Simulation summary

1. PoGa$_{2}$Se$_{4}$ (100) (I4/m), 11.3 Å thick: OFR2 CBM depth below vacuum 4.56 eV